Calculated properties

formula  space group  case  theory  remark  atomic volume [Å³/atom]
tetragonal F3KNi  No. 140  -  vdW-DF-C09  not the ground state  13
tetragonal GeHfN8Si4  No. 82  +1% uniaxial deformation along [001]  PET-MAD-S 1.6 (machine-learned potential)  -  11
InAlN2  P3m1  -  MACE-MPA-0 (machine-learned potential)  -  13
hexagonal Fe3Ge2  No. 187  -  r2SCAN  doubtful  14
Ti2SnO6  C222  -  MACE-MPA-0+D3(BJ) (machine-learned potential)  -  21
In7P3Sb4  Imm2  +1% uniaxial strain along [100]  MACE-MPA-0 (machine-learned potential)  -  32
trigonal ordered ZnS0.625Se0.375  No. 156  biaxially strained by +1% in the (0001) plane  PET-OMat-S+D3(BJ) (machine-learned potential)  -  21
orthorhombic NiPtV  No. 44  -  PET-OMat-S (machine-learned potential)  -  13